Computed values

Crystal; Symmetry; System; Method; Remark; Result
ordered Mg0.5Cd0.5Te; R3m, #160; -; PET-OMat-S (machine-learned potential); -; "isotropic average of the lattice thermal conductivity tensor at 300 K 5.850 W m⁻¹ K⁻¹; phonon thermal conductivity perpendicular to the c-axis at 300 K 6.159 W m⁻¹ K⁻¹; lattice thermal conductivity κ_L along c at 300 K 5.232 W m⁻¹ K⁻¹; average κ_L at 300 K (isotopically pure) 5.981 W m⁻¹ K⁻¹"
RuIr5; Cmmm, #65; (001) plane strained biaxially by +2%; MS1; -; average DOS within approximately ±0.2 eV of the Fermi level 0.872 states/eV per atom
La2InS4Cl; C2/m; -; DD-RSH-CAM+SOC; -; calculated bandgap 2.3 eV
BaNbNO2; P4mm, #99; -; rSCAN; doubtful: it includes the strain energy of another functional's geometry; ΔH_f -2.5 eV per atom
BaLaCuO4; I4mm; -; MACE-MPA-0 (machine-learned potential); -; ΔH_f -2.3 eV per atom
Hf2Nb2N3; Imm2, #44; -; PBEsol; -; "average DOS within approximately ±0.2 eV of the Fermi level 0.402 states/eV per atom; shear modulus (VRH average) 138.5 GPa; E_VRH 353.1 GPa; ν_H 0.275; aggregate compressional wave velocity V_P 6.301 km/s; transverse wave speed c_T in a polycrystalline solid 3.510 km/s"
Cs2NaGaF6; Fm-3m, #225; -; B3LYP; -; calculated bandgap 8.4 eV
ZrSSe; Pnma, #62; -; PBEsol; -; ΔH_f -1.4 eV per atom
TaCo2B2; I4/mmm, #139; (110)-plane biaxial strain: -2.25%, cell clamped out of plane; revTPSS; -; average DOS within approximately ±0.2 eV of the Fermi level 0.500 states/eV per atom
tetragonal molybdenum monoboride; -; -; HSE06; without LO-TO splitting; highest-frequency Γ mode without LO–TO splitting 684 cm-1
ZrSi2C3; P3m1, #156; -; optB88-vdW; -; mean atomic volume 12 Å³ per atom
Cu2Al3; P-3m1; +1% uniaxial strain along [11-20]; PBEsol; -; mean atomic volume 15 Å³ per atom
V2Ru; P4/mmm, #123; -; PBEsol; -; bulk elastic modulus 254 GPa
HfSH2; R3m; on the lattice of HfSeH2; PET-OMAD-S (machine-learned potential); without LO-TO splitting; highest-frequency Γ mode without LO–TO splitting 1375 cm-1
PbSi5C4Ge2; P3m1, #156; -; HSE12s; -; average DOS within approximately ±0.4 eV of the Fermi level 0.104 states/eV per atom
TaSe2 (tantalum diselenide); P6_3/mmc, #194; -; SCAN+rVV10; -; average DOS within approximately ±0.2 eV of the Fermi level 0.506 states/eV per atom